DFT results

compound  theory  remark  enthalpy change of dissociation at 298 K [kJ/mol]
gas-phase reaction [FeCl3]2 → 2 FeCl3  r2SCAN-D4//PBE0-D3(BJ)  a ground state's spin is unsure  153.8